First-principles data

We ran GGA-PBEsol on Al3Cd2GaS8 [C2] and found that its energy of formation is -0.90 eV/atom. We ran MS0 on GeSi3Sn6 [R3m] (remark: doubtful: it includes the strain energy of another functional's geometry) and found that its energy of formation is 0.18 eV/atom. We ran LDA on BaS5Sr4 [I4/mmm] and found that its energy of formation is -2.29 eV/atom. When Co4Fe3Ga [P4/mmm] is calculated with r²SCAN, the energy of formation is -0.25 eV/atom. We ran r2SCAN+rVV10 on Sr2ZrPbO6 [P21/c] (remark: doubtful: it includes the strain energy of another functional's geometry) and found that its energy of formation is -2.87 eV/atom. When MgN2W [P63/mmc] is calculated with GGA-PBEsol, the energy of formation is -1.05 eV/atom. When AsBi2S2 [C2/m] is calculated with LAK, the energy of formation is -0.28 eV/atom. We ran HSE on Ba2Cu2PSbF2 [P4mm] (remark: doubtful: it includes the strain energy of another functional's geometry) and found that its energy of formation is -1.82 eV/atom. We ran SevenNet-0 (machine-learned potential) on Sn2Sb2O7 [C2/m] and found that its energy of formation is -1.29 eV/atom. We ran LDA on GePRh2Y [I4mm] (remark: doubtful: it includes the strain energy of another functional's geometry) and found that its energy of formation is -1.08 eV/atom. When A15 V3Au [Pm-3n] is calculated with r2SCAN+rVV10, the energy of formation is -0.08 eV/atom. When HfIrO6Sr2 [C2/m] is calculated with BEEF-vdW (remark: doubtful: it includes the strain energy of another functional's geometry), the energy of formation is -2.56 eV/atom. When As2Au4Sc [P42/mnm] is calculated with optPBE-vdW, the energy of formation is -0.12 eV/atom. When BiO2Sr2Te3Y [Cm] is calculated with r2SCAN+rVV10 (remark: doubtful: it includes the strain energy of another functional's geometry), the energy of formation is -2.04 eV/atom. We ran rev-vdW-DF2 on Br2I2Sn [C2/c] and found that its energy of formation is -0.79 eV/atom. We ran GGA-PBEsol on Fe3Co4Si [P4/mmm] and found that its energy of formation is -0.21 eV/atom.